formula & space group & case & method & result \\
\hline
Sc-Zr-Ga compound Sc$_2$ZrGa & Cmcm & - & r2SCAN & crystallographic density D$_x$ 4.98 g/cc; cohesive energy of the solid 4.48 eV/atom; DOS(E$_F$) 0.623 per eV per atom \\
BaPbO2 & C2/c & (11-1) surface & r2SCAN & E$_{surf}$ 0.34 J/m² \\
BiSiAsO6 & P312 & (11-20) surface & r2SCAN & E$_{surf}$ 0.99 J/m² \\
NaSiSe$_2$ & P$\bar{1}$ & (10$\bar{3}$) surface plane & r2SCAN+rVV10 & E$_{surf}$ 0.43 J/m² \\
Ti$_3$P$_2$SI & P3m1 & - & r2SCAN+D4 & modulus of rigidity (G) 37 GPa; Young's modulus (Y) 91 GPa \\
Ca3SiO5 & I4/mcm & - & r2SCAN & computed band-gap energy 4.74 eV \\
cubic SrTaO$_3$ & - & - & r2SCAN+rVV10 & incompressibility 205 GPa \\
Cu$_3$PSe$_2$S$_2$ & Pmn2$_1$ & - & DD-RSH-CAM with spin-orbit coupling & computed excess of the smallest direct bandgap over the fundamental bandgap at the DD-RSH-CAM level 0.18 eV \\
aluminum chromium oxide AlCr$_2$O$_5$ & Cmcm & (110) surface plane & r2SCAN & E$_{vac}$ − E$_F$ 5.10 eV \\
BiSbO$_3$ & Pna2$_1$ & Sn at the Sb position ($\mathrm{Sn_{Sb}}$) & the study of a defect (r2SCAN, against HSE06's band edges) & dopant formation energy ΔE$_f$ at E$_F$ = E$_{VBM}$ + E$_g$/2 1.52 eV \\
hafnium lead tin boride Hf$_5$PbSnB$_8$ & P$\bar{6}$m2 & - & r2SCAN & crystallographic density D$_x$ 11.33 g/cc; energy relative to competing phases 47 meV per atom; cohesive energy of the solid 6.69 eV/atom; DOS(E$_F$) 0.17 per eV per atom \\
CsTaMoSe2S2 & Pmm2 & - & r2SCAN+rVV10 & total magnetic moment per atom 0.00 μB/atom \\